HSE06+D3(BJ) predicts that a neutral H interstitial in Zn4Se3Te (Pmm2) (32-atom cell, from the pure elements) (remark: doubtful: it includes the strain energy of another functional's geometry) has an energy of formation of 2.55 eV. rev-vdW-DF2 predicts that a neutral vacant F site (Va_F) in orthorhombic Au4FBr3 (Cmm2) (relative to the pure elements, supercell of 32 atoms) (remark: doubtful: it includes the strain energy of another functional's geometry) has an energy of formation of 2.51 eV.